1. SnGeSe2 (Pm): LDA bulk modulus K 50 GPa
2. SnGe₄Si (P3m1): PET-OMat-S (machine-learned potential) bulk modulus K 54 GPa